First-principles data

crystal; space group; case; theory; remark; result; experiment
Al5BP6; C2/m; -; SevenNet-0 (machine-learned potential); -; bulk modulus B 96 GPa; -
Nd2Cu2Cd; Immm; -; PBEsol; -; magnetic moment 1.49 μB per atom; -
RbY2TlSe4; P-6m2; -; PBEsol; -; θ_D^el 221.8 K; -
IrCu3Al4; Cmmm; -; MACE-MPA-0 (machine-learned potential); -; bulk modulus B 152 GPa; -
AgSbTe2; Cmmm; -; r²SCAN; -; electronic DOS in a window of about ±0.2 eV centered on the Fermi energy 0.393 states/eV per atom; -
2H-tungsten disulphide; P63/mmc; +1.2% shear strain between [11-20] and [1-100]; HSE06+D3; -; "theoretical smallest direct gap 2.360 eV; energy relative to the unstrained structure 0.509 meV atom⁻¹; shear stress 1.247 GPa"; unstrained WS2 (P63/mmc): smallest direct gap 2.0 eV (300 K, A exciton transition energy, exciton binding not added)
TiMn2Ga5; I4/mmm; -; r²SCAN; -; atomic volume 14.6 Å^3/atom; -
TaAsSe; Immm; -; PBEsol; -; formation energy -0.57 eV/atom; -
ordered Sn0.2Ge0.7Si0.1; Cm; -; PET-OMAD-S (machine-learned potential); -; "polycrystalline shear modulus in the Voigt-Reuss-Hill approximation 31.70 GPa; Young's modulus (Voigt–Reuss–Hill average) 80.64 GPa; polycrystalline Poisson's ratio ν (Hill average) 0.272; estimated Vickers hardness (empirical correlation) 4.787 GPa; longitudinal sound speed in the polycrystalline material 4.400 km s⁻¹; S-wave velocity of the polycrystalline material 2.463 km s⁻¹"; -
ZrRuCoGa; P42/mmc; -; OFR2; doubtful: it includes the strain energy of another functional's geometry; energy relative to the F-43m ordering 4.624 meV atom⁻¹; -
Ir7Cd; Fm-3m; -; PBEsol; doubtful; electronic DOS in a window of about ±0.2 eV centered on the Fermi energy 0.794 states/eV per atom; -
AuPbSeF; P4/nmm; on the lattice of AgPbSeF; PBEsol; -; "elastic stiffness c13 60.13 GPa; elastic stiffness c33 72.63 GPa; elastic stiffness c44 25.99 GPa; polycrystalline Poisson's ratio ν (Hill average) 0.355; longitudinal sound speed in the polycrystalline material 3.073 km s⁻¹; S-wave velocity of the polycrystalline material 1.456 km s⁻¹"; -